First-principles data

Crystal; Symmetry; System; Theory; RPBE adsorption energy of CO [eV]
In1 Ti2 W1; #225; (1 1 0) facet, slab: large; RPBE; -2.176